clean TiN(100), surface Ti atom (bonded to 5 N, and to N of the adsorbate; 0.2 Å above the adsorbate-free surface's top heavy atom) beside the adsorbed product of the step Hf(NEtMe)4 → Hf(NEtMe)3* + NEtMe*, adsorbate coverage of 0.86 per nm² | r²SCAN+rVV10 (remark: the product may have lower forms) | length of the shortest titanium–nitrogen bond 2.09 angstrom | maximum Ti–N bond length 2.30 angstrom | r(Ti_surf–N_ads) 2.01 angstrom